crystal	symmetry	method	remark	energy of mixing from BiNb2Ge2Sb and BiTa2Ge2Sb in the P4mm structure [meV/atom]
orthorhombic BiGe₂NbSbTa	Imm2	DFT (r2SCAN)	doubtful: it includes the strain energy of another functional's geometry	-1.138